| formula | symmetry | system | functional | remark | result | lab value |
|---|---|---|---|---|---|---|
| Mg<sub>3</sub>ZnAl<sub>3</sub>Ge<sub>2</sub> | P-62m | - | HSE06 | - | calculated band gap 0.00 eV | - |
| BaGaGeH | P3m1 | (11-20) slab, 4.3 Å film | r²SCAN+D3(BJ) | - | ionization potential 3.59 eV | - |
| Ba<sub>4</sub>Cu<sub>3</sub> | C2/m | - | HSE06 | - | energy of formation 0.03 eV per atom | - |
| ordered ZrPtGa<sub>0.5</sub>Al<sub>0.5</sub> | Amm2 | - | GGA-PBEsol | - | density of states within about 0.4 eV of the Fermi level 0.576 states/eV per atom | - |
| Ag<sub>4</sub>Sn | I4/m | - | r²SCAN | - | lattice constant a 6.580 Å; lattice constant c 4.268 Å; density 9.890 g/cm³; mean distance to the nearest neighbour 2.907 Å; shortest distance between two atoms 2.903 Å | Ag4Sn (Mg type (hP2), P63/mmc): density 10 g/cm³ |
| Ti6PtSn | Pm-3 | Zn substituting for Pt, 1 in 4 | r²SCAN | - | lattice constant a 5.124 Å; mean distance from the doped site to its 12 nearest neighbours 2.881 Å; change in volume per atom 0.308 % | - |
| BaAu<sub>2</sub>Ga<sub>2</sub> | I4/mmm | neutral V<sub>Ga</sub> defect, 25-atom cell, from the pure elements | r²SCAN | - | defect formation energy 0.85 eV | - |
| Pd9Mn2Y | P4/mmm | Zn at the Pd position (site 2 of 4), 1 in 18 | r²SCAN | not the ground state | substitution energy -0.85 eV | - |
| Y2ZrRh3 | P-3m1 | Sr substituting for Y, 1 in 12 | HSE06 | - | density of states within about 0.4 eV of the Fermi level 0.464 states/eV per atom | - |
| Y<sub>2</sub>C<sub>3</sub>N<sub>6</sub> | C2/m | Ge<sub>C</sub> defect (site 1 of 2), 1 in 9 | HSE06 | - | calculated widest gap near the Fermi level 3.765 eV; calculated gap between filled and empty levels 3.765 eV | - |
| ordered HgS<sub>0.5</sub>Se<sub>0.5</sub> | I-42d | neutral V<sub>S</sub> defect, 32-atom cell, from the pure elements | r²SCAN | - | defect formation energy 2.03 eV | - |
| Ca<sub>4</sub>Ni<sub>3</sub>Bi<sub>8</sub> | P-4m2 | - | GGA-PBEsol | - | density of states within about 0.4 eV of the Fermi level 0.668 states/eV per atom | - |